formula, symmetry, system, method, result
tetragonal Cs2SnCl5I, "I4mm, no. 107", -, r2SCAN+D3(BJ), mean atomic volume 33.6 Å3/atom
trigonal ZrSnSe3Te, "P3m1, no. 156", in the ZrTiSe3Te lattice, r2SCAN+rVV10, min. optical phonon freq. at Γ (imag. as negative) 25.48 1/cm